DFT results

crystal  space group  system  method  adsorption energy of intact N2 from a machine-learned potential, with geometries optimized by the same potential [eV]
tetragonal TaNi5Be2  P4/mmm  (112)-oriented surface  PET-MAD  -0.43